HSE06 on r2SCAN geometries run on amorphous In-Ga-Zn oxide (In:Ga:Zn = 4:2:3), O atom (bonded to 3 In and 1 Zn; 2.65 Å from the defect) at interstitial H (charge -1; as H on metal; nearest metals Zn at 1.6 Å, In at 1.9 Å, In at 2.4 Å, In at 3.1 Å and In at 3.2 Å) (remark: such values missed their lab check; a learned potential made the glass; usually not the lowest form at this charge; includes a lasting rearrangement of the glass) finished: C_Q(¹⁷O) = -2.34 MHz
r2SCAN run on a-InGaZnO (In:Ga:Zn = 1:1:4), O atom (bonded to 1 In and 3 Zn; 3.61 Å from the defect) at interstitial H (charge -1; as a hydroxyl; nearest metals Zn at 2.2 Å, Zn at 2.7 Å, In at 2.7 Å, Zn at 2.7 Å and Zn at 2.8 Å) (remark: such values missed their lab check; a learned potential made the glass; it may ionize in a larger cell; metals trap two of the electrons, and in HSE06 such forms are almost never as stable as charge +1) finished: C_Q(¹⁷O) = 3.26 MHz, EFG asymmetry parameter η = 0.47